Task: estimate the r2SCAN result for CNO2Y4 (space group I4/mmm, #139).
Answer: unit cell dimension a 4.910 angstrom and unit-cell parameter c 9.739 angstrom

Task: estimate the SevenNet-0 (machine-learned potential) result for MgLa2Y (space group P4mm) (remark: without LO-TO splitting).
Answer: highest Γ-point phonon frequency 168 cm^-1

Task: estimate the r2SCAN result for Mo substituting for Ti in Heusler TiPd2Al (space group Fm-3m) (1 in 8).
Answer: energy of substitution 2.39 eV

Task: estimate the HSE03 result for a freestanding sheet of S3Sn2Te (space group C2/m, #12) (2L).
Answer: computed band gap 1.09 eV

Q: What does HISS give for the (100) face of barium rhodium palladium antimonide BaRhPdSb2 (space group P4/nmm, #129) (thickness t = 9.4 Å)?
A: The vacuum work function is 4.01 eV.

Q: What does r²SCAN+SOC give for an indium-on-tin substitution (InSn) in niobium molybdenum tin germanide Nb3Mo3SnGe (space group R3, #146) (sublattice concentration 1/4)?
A: The density of electronic states g(E) within roughly 0.4 eV on either side of the Fermi level is 0.466 states/eV per atom.

Q: What does r2SCAN give for a germanium-on-aluminum substitution (GeAl) (8-fold site) in Y3Ru2Al9 intermetallic (space group Immm, #71) (sublattice concentration 1/18)?
A: The unit cell dimension a is 4.303 angstrom, the unit-cell edge length b is 9.541 angstrom, the unit-cell parameter c is 12.39 angstrom, the mean distance between the dopant and its 8 nearest neighbours is 2.648 angstrom and the volumetric strain based on volume per atom is -0.386 %.

Q: What does GW (G₀W₀@r²SCAN) give for the AsCoTe(001) surface (space group P213, #198) (thickness t = 5.9 Å) (remark: doubtful)?
A: The computed Eg^dir is 0.936 eV.

Task: estimate the PBEsol result for the (001) face of NiPt intermetallic (space group I41/amd, #141) (thickness t = 3.8 Å).
Answer: mean nearest-neighbour distance 2.509 angstrom, extent of the slab's atomic coordinates along the surface normal 1.864 angstrom and closest atom–atom distance 2.472 angstrom

Task: estimate the PBEsol result for a neutral titanium vacancy (VTi) (site 2 of 2) in Al2GaNiRh2Ti3 (space group Amm2, #38) (27 atoms per supercell, pure elements as reference).
Answer: E_form 3.13 eV

Task: estimate the SG4 result for a neutral silicon vacancy (VSi) (site 1 of 3) in C6Nb2Si3W (space group P3m1, #156) (simulation box of 48 atoms).
Answer: density of electronic states g(E) within roughly 0.4 eV on either side of the Fermi level 0.318 states/eV per atom

Q: What does PBEsol+DMFT give for the copper indium oxide CuInO3 (space group R3m, #160)?
A: The largest local d moment surviving at long times in the paramagnet is 0.125 μB and the max. d-shell μ_inst is 0.905 μB.